formula  space group  system  method  remark  result
hexagonal NbN (niobium(III) nitride)  P-6m2  zirconium atom occupying a niobium lattice site (Zr_Nb), chemical potentials bounded by the elemental phases or spontaneous vacancy formation, competing compounds not considered  optB86b-vdW on r²SCAN geometries  not checked against measurements  solution energy (Nb-rich, Zr from bulk Zr) -0.35 eV; solution energy (N-rich, Zr from bulk Zr) -3.02 eV
clean Si(001)-2×1  -  reaction SnH4(g) → SnH3* + H* (dissociative adsorption) at the two atoms of one dimer (bare Si and bare Si), 2.36 nm² cell  r²SCAN+rVV10  this method missed its lab check on barriers; a barrierless path may exist  activation barrier (from the adsorbed state) 0.05 eV; overall barrier (largest rise from any state to a later one) 0.05 eV
reaction Zr(CH3)2Cp2* → Zr(cyclo[CCHCHCHCH])(CH3)2(Cp)* + H* on Al-terminated D023-ZrAl3(110)  -  -  RPBE//rev-vdW-DF2  -  energy of the transition state relative to the gas-phase reactant 1.33 eV
5-atom Bi cluster on the bare GaAs(110) surface  -  unreacted on the surface  rev-vdW-DF2  the same calculation in r2SCAN+rVV10 missed its lab check; the flat form isn't level  energy of the heaped or upright form less the flat-lying form -0.17 eV
Si dangling bond backed by two Si and one O near the SiO2/Si0.75Ge0.25(001) interface, with the Si0.75Ge0.25 strained to Si  -  0.7 Å into the Si0.75Ge0.25 from interface 2, total charge -1, reaction: Si-H → bare Si + H in a nearby bond  DFT-HSE06  one path at one site in one model; more than one step, with one saddle converged; this method missed its lab check  energy of the transition state relative to the neutral passivated site alone and an electron at the conduction edge of Si0.75Ge0.25 3.12 eV
the reaction AlCpI2* → AlI2* + (Cp)* on Al-terminated NiAl(100)  -  -  harmonic transition-state theory on rev-vdW-DF2  this method missed its lab check on barriers; an adsorbate's ring lies on the surface, and has nearly left its metal  log10 of the forward rate constant in s⁻¹ (200 °C) 12.5; log10 of the forward rate constant in s⁻¹ (300 °C) 12.7; log10 of the forward rate constant in s⁻¹ (400 °C) 12.8
reconstructed m-HfO2(001) (initially bare) with 5.7 per nm² of O→2 Cl substitutions  -  recoil ejection of HfCl2 from the surface, Hf at z_top − 1.98 Å (z_top = highest atom), HfCl2 kicked as one unit along the outward normal, bonded to the surface via 1 Hf-O and 2 Hf-Cl, A = 1.06 nm², T = 0 K  DFT-r2SCAN  -  length of its Hf-O bond to the surface (before the kick) 2.01 Å; mean length of its Hf-Cl bonds to the surface (before the kick) 2.49 Å; mean Hf-Cl bond length within the group (before the kick) 2.30 Å; total Bader charge of the group (before the kick) 1.27 e; Bader charge of the kicked Hf (before the kick) 2.40 e; mean Bader charge of the Cl bonded to it (before the kick) -0.64 e
a-GaZnO (Ga:Zn = 1:5)  -  O atom (bonded to 1 Ga and 2 Zn; 3.03 Å from the defect) at an O vacancy (charge +2; the missing O was bonded to 1 Ga and 2 Zn; nearest metals Zn at 1.8 Å, Zn at 1.8 Å, Ga at 2.9 Å, Zn at 3.1 Å and Zn at 3.5 Å)  LAK on r²SCAN geometries  such values missed their lab check; a learned potential made the glass  quadrupole coupling C_Q of ¹⁷O 3.98 MHz
rocksalt magnesium monoxide  -  lithium–nitrogen complex (Li_Mg–N_O), charge 0, spin 1, about C2v symmetry, nucleus: O with 6 Mg at 2.09 to 2.14 Å, 2.92 Å from the atom with the most spin, mean of 2 alike  DFT-HSE06  -  net p spin on the atom (in its PAW sphere) 0.043 electrons
an In vacancy near the interface of Al2O3 on As-terminated In0.5Ga0.5As(001)  -  5.4 Å into the In0.5Ga0.5As from interface 2, the lower As-terminated (001) face of In0.5Ga0.5As against Al2O3, at a site bonded to 4 As  DFT-HSE06  one site in one model; a metastable level; the defect moves or rebonds away from this site; this method missed its lab check; includes rebonding  vertical level above valence band of In0.5Ga0.5As (charge +2 to +3) -0.42 eV; relaxation energy after the vertical transition (charge +2 to +3) 0.46 eV; mass-weighted displacement ΔQ between the charge states (+3/+2) 32.4 amu^½ Å
wurtzite aluminium nitride  P6_3mc  chromium atom occupying an aluminum lattice site (Cr_Al), charge 0, spin 3/2, about Cs symmetry, nucleus: Al with 4 N at 1.89 to 1.90 Å, 3.11 Å from the atom with the most spin, mean of 2 alike  DFT-HSE06  the isotropic part lacks core polarization  isotropic ²⁷Al hyperfine coupling a 6.00 MHz; axial ²⁷Al hyperfine coupling b (A∥ = a + 2b) 0.76 MHz
Ti  P63/mmc  Os migration by the vacancy mechanism, on Ti's site, paired with a vacancy of Ti  PBEsol on r²SCAN geometries  not checked against measurements; a lower path may be missing  migration barrier (within the (001) plane) 0.93 eV; upper bound on the migration barrier (in all three dimensions) 1.08 eV; top of the highest hop in which the guest moves (above the lowest guest-vacancy pair) 0.93 eV
4-atom Mn cluster on the bare InP(110) surface  -  most favorable adsorption geometry found, cluster unreacted with the surface  rev-vdW-DF2  the same calculation in r2SCAN+rVV10 missed its lab check; an atom lies within the surface; rests on an intact structure that is metastable against reacting with the surface; its magnetic state differs between methods  binding energy per atom against free atoms (positive if bound) 3.00 eV
amorphous Ga-Zn oxide (Ga:Zn = 5:1)  -  Ga atom (bonded to 4 O; 3.26 Å from the defect) at interstitial H (charge +1; as a hydroxyl; nearest metals Ga at 2.3 Å, Ga at 2.3 Å, Ga at 2.5 Å, Ga at 3.3 Å and Ga at 3.3 Å)  DFT-r2SCAN  such values missed their lab check; a learned potential made the glass  quadrupole coupling C_Q of ⁷¹Ga -16.2 MHz; field-gradient asymmetry η 0.80
(Ca, Ti) co-doped layered hexagonal GaN with 16.7% Ca and 16.7% Ti on the cation sites, layers held flat  -  in-plane lattice fixed to that of wurtzite (0001) at 0% biaxial strain, one Ga32Ca8Ti8N48 special quasirandom structure  DFT-PBEsol  not checked against measurements  lattice constant a 3.300 Å; lattice constant c 4.890 Å
amorphous TeO2  -  reaction Te-O + NH3 → Te-NH2 + H-O of one molecule with one Te-O bond, at one 1.99 Å bond picked as typical, with the attacked Te bonded to 4 O, and the leaving O to 2 Te at an angle of 123° to the bond  r²SCAN on r²SCAN+rVV10 geometries  not checked against measurements; a learned potential made the glass; other bonds change too  energy of the molecule beside the bond before it reacts (relative to the free gas and the empty glass) 0.36 eV